First-principles data

Within hybrid DFT (HSE06), TbMoO4F (P21/c) is found to have a calculated density of 5.65 g/cc and an E_compound − E_competing phases of 4 meV/atom.
Within DFT (r2SCAN), ScInTe3 (Pnma) is found to have a calculated band gap of 0.90 eV.
Sn3Sb4 (R-3m) was studied in r2SCAN+rVV10, where its rigidity modulus equals 27 GPa and its Young's modulus (Y) equals 68 GPa.
Bi2OS2 (P4/nmm) was studied in DFT (r2SCAN), where its high-frequency dielectric constant ε∞ (r2SCAN) equals 13.69.
NdAgO2 (R-3m) was studied in hybrid DFT (HSE06) (remark: 4f levels left out), where its calculated band gap equals 3.95 eV.
Within DFT (r2SCAN), the (111) surface of MnP-type PdSi (Pnma) is found to have an E_vac − EF of 4.79 eV.
ordered Ga0.75Al0.25P (I-42m) was studied in DFT (r2SCAN), where its total magnetic moment per atom equals 0.00 μB per atom.
Within DFT (r2SCAN), RbNdTe4 (P4/nbm) is found to have a rigidity modulus of 16 GPa and a Young's modulus (Y) of 41 GPa.
Within DFT (r2SCAN), CuGaAl4Se8 (P-42m) is found to have an integrated molar absorption coefficient of the strongest IR line of 1504 km/mol per formula unit, a volume-normalised total infrared band strength of 12.33 km/mol per Å³, a relative contribution of the strongest band to the total infrared intensity of 37 % and a highest Γ-point phonon frequency without LO–TO splitting of 423 1/cm.
YCoGa2 (Cmmm) was studied in r2SCAN, for the best-conducting or the mean polarisation (remark: above a zero of ε1 at 0.28 eV that is too damped to count), where its lowest plasmon energy for the most conductive or the average polarisation equals 14.43 eV.
Zr3FeCo8 (R3m) was studied in DFT (r2SCAN), where its cell volume per atom equals 13.4 A^3/atom.
Ba3GaGe3 (Imm2) was studied in linear response in r2SCAN, where its electron-phonon coupling constant equals 0.68.
Within r2SCAN0, NaCaP (F-43m) is found to have a calculated band gap of 3.43 eV.
C3O6N8 (P21212) was studied in r2SCAN+rVV10, where its calculated density equals 2.01 g/cc, its E_compound − E_competing phases equals 919 meV/atom and its cohesive energy equals 4.46 eV per atom.
Within Meep, on r2SCAN+rVV10, BaAl3Si (I4mm) is found to have a contrast for dense lines and spaces on the mask of 93.4 % and a mask's best-focus shift between two pitches of 17.5 nm.
Within r2SCAN+rVV10, Au2GeF8 (P-1) is found to have a bulk modulus K of 37 GPa.